the Cs-Pd-Bi compound Cs$_{2}$PdBi$_{2}$ [Cmcm] was studied in HSE06, where its density equals 6.185 g/cm^3, its avg. NN distance r$_{NN}$ equals 3.142 Å, its cell parameter a equals 7.884 Å, its b-axis lattice constant equals 15.29 Å, its unit-cell parameter c equals 7.039 Å and its mean separation ⟨d⟩ between bismuth and its 3 closest neighbors equals 2.814 Å.

Pd$_{4}$Mn$_{4}$Co$_{2}$PtFe [P1] ((4,4) superlattice) was studied in PBEsol (remark: doubtful), where its density equals 10.82 g/cm^3, its avg. NN distance r$_{NN}$ equals 2.512 Å, its cell parameter a equals 4.539 Å, its b-axis lattice constant equals 6.437 Å, its unit-cell parameter c equals 10.66 Å and its mean separation ⟨d⟩ between manganese and its 12 closest neighbors equals 2.613 Å.

Mg2TiVIr2Zn2 [Pmn21] (2 + 2 superlattice) was studied in r²SCAN, where its density equals 9.363 g/cm^3, its avg. NN distance r$_{NN}$ equals 2.636 Å, its cell parameter a equals 4.363 Å, its b-axis lattice constant equals 8.735 Å, its unit-cell parameter c equals 6.166 Å and its mean separation ⟨d⟩ between titanium and its 8 closest neighbors equals 2.703 Å.

Within r²SCAN, W$_{4}$B$_{3}$C$_{3}$ [Amm2] ((1,1) superlattice) (remark: doubtful: the cells may differ in a second way, such as a distortion that only some of them made, so their differences needn't come from the stated change) is found to have a density of 11.80 g/cm^3, a unit-cell parameter c of 26.06 Å and a mean separation ⟨d⟩ between carbon and its 2 closest neighbors of 1.786 Å.

Within r²SCAN, the lithium lanthanum copper phosphide LiLaCu$_{2}$P$_{2}$ [P-3m1] is found to have a density of 5.731 g/cm^3, an avg. NN distance r$_{NN}$ of 2.516 Å, a cell parameter a of 4.043 Å, a unit-cell parameter c of 6.856 Å and a mean separation ⟨d⟩ between lanthanum and its 14 closest neighbors of 3.205 Å.

Within r²SCAN, the Hf-Zr-Ir-Ni compound HfZrIr$_{3}$Ni$_{3}$ [Pmm2] ((1,1) superlattice) is found to have a density of 14.93 g/cm^3, an avg. NN distance r$_{NN}$ of 2.693 Å, a cell parameter a of 3.860 Å, a b-axis lattice constant of 3.879 Å, a unit-cell parameter c of 7.593 Å and a mean separation ⟨d⟩ between hafnium and its 12 closest neighbors of 2.711 Å.

wurtzite GaAs [P63mc] was studied in r²SCAN (remark: doubtful), where its density equals 5.280 g/cm^3. When GaAs (cubic, F-43m) is measured, the density is 5.32 g/cm³ (298 K).

the Cu-Pt-Al compound CuPtAl$_{3}$ [P2/m] ((1,1) superlattice) was studied in r²SCAN, where its density equals 7.344 g/cm^3, its avg. NN distance r$_{NN}$ equals 2.479 Å, its cell parameter a equals 5.035 Å, its b-axis lattice constant equals 4.184 Å, its unit-cell parameter c equals 7.289 Å and its angle between the a and c axes of the conventional cell equals 90.27 degrees.

Y$_{4}$C$_{2}$SeS [R3m] ((2,2) superlattice) was studied in HSE06, where its density equals 5.221 g/cm^3, its avg. NN distance r$_{NN}$ equals 2.607 Å, its cell parameter a equals 3.693 Å, its unit-cell parameter c equals 79.26 Å, its mean separation ⟨d⟩ between sulfur and its 6 closest neighbors equals 2.859 Å and its mean separation ⟨d⟩ between selenium and its 6 closest neighbors equals 2.936 Å.

Within PBEsol, Ga$_{2}$ZnIr$_{2}$Co$_{2}$Fe [P4mm] ((1,1) superlattice) is found to have a density of 12.78 g/cm^3, an avg. NN distance r$_{NN}$ of 2.482 Å, a cell parameter a of 4.138 Å, a unit-cell parameter c of 5.790 Å, a mean separation ⟨d⟩ between iridium and its 8 closest neighbors of 2.588 Å and a mean separation ⟨d⟩ between cobalt and its 8 closest neighbors of 2.466 Å.

Within r²SCAN, Sc3BiSbTe [P2/m] (1 + 1 superlattice) is found to have a density of 6.298 g/cm^3, an avg. NN distance r$_{NN}$ of 2.939 Å, a cell parameter a of 7.260 Å, a b-axis lattice constant of 4.192 Å, a unit-cell parameter c of 10.28 Å and an angle between the a and c axes of the conventional cell of 90.02 degrees.

InSnCu2 [P-6m2] (3 + 3 superlattice) was studied in r²SCAN, where its density equals 8.080 g/cm^3, its avg. NN distance r$_{NN}$ equals 2.595 Å, its cell parameter a equals 4.126 Å, its unit-cell parameter c equals 15.08 Å, its mean separation ⟨d⟩ between tin and its 6 closest neighbors equals 2.693 Å and its mean separation ⟨d⟩ between indium and its 6 closest neighbors equals 2.694 Å.

Within HSE06, the calcium magnesium tin oxide CaMgSn$_{2}$O$_{6}$ [Amm2] ((1,1) superlattice) is found to have a density of 5.729 g/cm^3, an avg. NN distance r$_{NN}$ of 2.085 Å, a cell parameter a of 7.457 Å, a b-axis lattice constant of 3.072 Å, a unit-cell parameter c of 10.07 Å and a mean separation ⟨d⟩ between calcium and its 8 closest neighbors of 2.458 Å.

D019 trititanium aluminide was studied in r²SCAN, where its density equals 4.276 g/cm^3, its avg. NN distance r$_{NN}$ equals 2.818 Å, its cell parameter a equals 5.747 Å, its unit-cell parameter c equals 4.631 Å and its mean separation ⟨d⟩ between aluminum and its 12 closest neighbors equals 2.851 Å. Experiment gives it a density of 4.28 g/cm³ (α2) and a = 5.738, c = 4.61 Å (α2, polycrystal, Cr-containing alloy after electromagnetic levitation melting, residual oxygen, X-ray diffraction).

Within HSE06, Ga$_{2}$In$_{2}$P$_{2}$AsSb [C2] ((1,1) superlattice) is found to have a density of 5.127 g/cm^3, an avg. NN distance r$_{NN}$ of 2.475 Å, a cell parameter a of 8.282 Å, a b-axis lattice constant of 11.80 Å, a unit-cell parameter c of 5.867 Å and an angle between the a and c axes of the conventional cell of 134.8 degrees.

the strontium calcium niobium oxide SrCaNb$_{2}$O$_{6}$ [P4/mmm] ((1,1) superlattice) was studied in r²SCAN, where its density equals 5.243 g/cm^3, its avg. NN distance r$_{NN}$ equals 2.168 Å, its cell parameter a equals 4.018 Å, its unit-cell parameter c equals 8.034 Å, its mean separation ⟨d⟩ between strontium and its 12 closest neighbors equals 2.857 Å and its mean separation ⟨d⟩ between calcium and its 12 closest neighbors equals 2.825 Å.